rhombohedral Ru-Pt-Al compound RuPt2Al4 [R-3m] (-1% uniaxial strain along [0001]) was studied in DFT (PBEsol) (remark: without LO-TO splitting), where its highest zone-center phonon equals 370 cm-1.